an independent-particle absorption spectrum (r2SCAN, shifted to G0W0's gap) run on La2SeS2 (space group #62), gap: G0W0, wavelength: 589, thickness: 500 finished: computed optical absorption edge minus bandgap = 0.77 eV, n(589 nm) = 2.78, birefringence at 589 nm = 0.055